DFT results

Eu2SeTe (R-3m), +1.6% biaxial strain in the (0001) plane, other dimensions held; DFT-PBE; mean magnitude of the group velocity on the Fermi surface 1.353 10⁵ m/s; highest spin moment of any atom 6.617 Bohr magnetons; strain energy 3.528 meV/atom; average in-plane normal stress (+ tensile, − compressive) 1.343 GPa
Ge1 Sn1 (P6₃/mmc, No. 194); DFT (LDA) (remark: doubtful); mean magnitude of the group velocity on the Fermi surface 10.30 10⁵ m/s
Ag3 Au1 (P4/mmm, No. 123); DFT-PBE (remark: doubtful); mean magnitude of the group velocity on the Fermi surface 11.73 10⁵ m/s
Cl1 K1 P1 Ti1 (R3m, No. 160); DFT-PBEsol; mean magnitude of the group velocity on the Fermi surface 1.003 10⁵ m/s; highest spin moment of any atom 0.756 Bohr magnetons